| Formula | Space group | System | Functional | γ_surf [J/m²] |
|---|---|---|---|---|
| BiTaO4 | I41/amd | (110) surface, 7.9 Å film | DFT-PBEsol | 0.64 |